compound; space group; case; theory; calculated band gap [eV]
ordered Mg0.5Cd0.5GeAs2; I-4; uniaxially strained by -1% along [100]; PBEsol; 0.29
GaAl3P3N; Pmm2; -; HSE06; 1.63